Calculated properties

Formula & Symmetry & System & Theory & Density of states within about 0.4 eV of the Fermi energy [states/eV per atom] & Degree of spin polarisation around E$_{F}$ [%] & Largest atomic spin magnetic moment [μB] \\
\hline
Ru2NiCu & P4/mmm & Fe substituting for Cu, 1 in 9 & r2SCAN meta-GGA & 1.157 & 3.84 & 2.894 \\